{"compound": "S4SnV(110) surface", "space_group": "Imma", "system": "4.9 Å thick film", "method": "DFT (LDA)", "work function [eV]": 5.54}